DFT results

When an In atom (with a share of the trapped electrons; neighbours O at 2.19, 2.20, 2.24, 2.28 and 2.63 Å; nearest metal Ga at 2.78 Å; 1.84 Å from the defect) at an O vacancy (charge 0; the missing O was bonded to 2 In and 1 Ga; nearest metals Ga at 1.4 Å, In at 1.8 Å, In at 2.3 Å, Zn at 2.7 Å and Zn at 3.4 Å) in amorphous In-Ga-Zn-O (In:Ga:Zn = 4:2:3) is calculated with HSE06 on r2SCAN geometries (remark: such values missed their lab check, which had only other elements; a learned potential made the glass; the sign means little, as η is near 1), the ¹¹⁵In C_Q is -249 MHz and the electric field gradient asymmetry parameter is 0.96.
We ran harmonic transition-state theory on RPBE//rev-vdW-DF2 on Ti(CH3)Br3(a) → TiBr3(a) + CH3(a) at the Al-terminated Al3Ti(110) surface (remark: a stray imaginary mode, so a lower structure may lie near; no saddle was found on the path) and found that its log10(k_1/s⁻¹), forward step, T = 200 °C is 10.4, its log10(k_1/s⁻¹), forward step, T = 300 °C is 11.3 and its log10(k_1/s⁻¹), forward step, T = 400 °C is 11.9.
We ran RPBE//r2SCAN+rVV10 on the etch step *Al + *OH + HF(g) + NH3(g) → *Al-F + H2O(g) + NH3(g) (HF turning OH into H2O, with NH3 as the proton's relay) on AlN(0001), with OH on three in four of the top Al atoms and H2O on the rest (1.00 nm² cell) (remark: not checked against measurements; a better way to the gas may need less; other bonds change too; the polar slab has an unscreened field; the surface is metastable, as it has a lower form) and found that its combined desorption energy of the two volatile products is 0.05 eV.
When SiCl3F adsorbed on Si-terminated TaSi2(10-12) is calculated with optB88-vdW//rev-vdW-DF2 (remark: the same calculation in rev-vdW-DF2 missed its lab check on binding energies), the harmonic Gibbs free energy of adsorption at 10 Pa and 200 °C is 0.71 eV, the harmonic Gibbs free energy of adsorption at 10 Pa and 300 °C is 0.94 eV and the harmonic Gibbs free energy of adsorption at 10 Pa and 400 °C is 1.18 eV.
When HfCl4 adsorbed on GaAs(100)-(2×2), ending in As-S pairs (coverage 0.78 per nm², intact) is calculated with r2SCAN+rVV10, the surface deformation energy is 0.05 eV, the adsorbate deformation energy is 0.38 eV, the interaction energy of the deformed adsorbate and surface is -1.32 eV, the nonlocal dispersion component of E_ads is -0.46 eV, the zero-point vibrational energy difference upon adsorption is 0.01 eV and the highest adsorbate harmonic frequency is 383 cm-1.
When the formation of [Cu(C3H4N2)(H2O)3]⁺ from [Cu(H2O)4]⁺ and C3H4N2 in aqueous solution with release of H2O (ligand, in any protonation state: pyrazole) is calculated with PBE0-D3(BJ)/SMD//B3LYP-D4 with 12 explicit outer waters (remark: the same calculation in ωB97M-V/SMD missed its lab check; the method's mean absolute error on like measurements is 2.2 log units), the log₁₀ K_bind (25 °C) is 7.9.
When cyclo[CH(SiI)CHCHCHCH]* ⟶ (Cp)* + SiI* on NiSi2(111) with Si termination is calculated with rev-vdW-DF2, the d(Si–C) at the transition state for the bond being cleaved is 2.39 angstrom, the magnitude of the TS imaginary frequency with the slab atoms held fixed is 58 cm-1, the net Bader charge of the adsorbate at the transition state is -0.47 e and the zero-point energy contribution to the forward activation barrier is -0.03 eV.
We ran HSE06 ΔSCF on r2SCAN+rVV10 geometries on a surface Si atom (bonded to 3 O, and to O of the adsorbate; 1.8 Å below the adsorbate-free surface's top heavy atom) beside the adsorbed product of the step OH* + CF3COOH → O2CCF3* + H2O on a-SiO2 (4.1 OH/nm²) (adsorbed at an areal density of 0.69/nm²) (remark: its lab check passed, but had no case like this; one small patch, and a learned potential made the glass; the surface is metastable, as it has a lower form; the product may have lower forms) and found that its Si 2p3/2 XPS peak position on a binding-energy scale zeroed at the adsorbate-free surface's vacuum level and calibrated with one measured line is 109.39 eV and its E_B(Si 2p3/2) − E_B(substrate Si 2p3/2) is 0.48 eV.